DFT results

DFT (PBE) predicts that the (110) surface of zinc-blende GaSb (F-43m) (8.8 Å film) has a VBM depth below vacuum of 4.56 eV. In the lab, it shows an ionisation energy of 4.79 eV (single crystal, (110) face, 1x1 surface).